First-principles data

Within DFT-r2SCAN, MgTaPd2 [Cmmm] (remark: doubtful) is found to have a cell volume per atom of 16 A^3/atom.

Within PET-OMAD-S (machine-learned potential), Ta2WN3 (tantalum tungsten nitride) [P3] (under biaxial strain of -4.5% in the (0001) plane) is found to have a cell volume per atom of 10 A^3/atom.